First-principles data

With DFT (PBEsol), we obtain for monoclinic Np1 Si1 (No. 11) (+4.5% biaxial strain in the (100) plane) an out-of-plane strain ε⊥ for the (100) orientation of -3.172 %.
With HSE06+D3, we obtain for HgCl2 (Pnma) (+1.5% biaxial strain in the (100) plane) an out-of-plane strain ε⊥ for the (100) orientation of -0.741 %.
With r2SCAN meta-GGA, we obtain for tetragonal Ca1 In1 Zn3 (No. 107) (+2% biaxial strain in the (100) plane) an out-of-plane strain ε⊥ for the (100) orientation of -2.130 %.
With DFT (PBEsol), we obtain for orthorhombic Co2 Ni1 Pt1 (No. 38) (-1.5% biaxial strain in the (100) plane) (remark: doubtful) an out-of-plane strain ε⊥ for the (100) orientation of 1.073 %.